Computed values

We ran PET-OMAD-S (machine-learned potential) on Hg2GeTe4 (I-42m) and found that its Voigt–Reuss–Hill shear modulus is 9.62 GPa, its isotropic Young's modulus in the Voigt–Reuss–Hill (VRH) scheme is 25.12 GPa, its c$_{11}$ is 32.22 GPa, its c$_{12}$ is 10.35 GPa, its c$_{13}$ is 20.22 GPa and its c$_{33}$ is 31.21 GPa.

When orthorhombic Ag$_2$CuSbSe$_4$ (#38) is calculated with PBEsol, the calculated band-gap energy is 0.00 eV.

We ran PBEsol on tetragonal Fe$_3$Co$_4$Sn (#123) and found that its formation energy from the elements is -0.01 eV atom⁻¹.

When monoclinic MgZn$_2$InGaO$_6$ (#6) (under biaxial strain of +0.5% in the (001) plane) is calculated with r2SCAN, the m$_e$* is 0.24 m₀.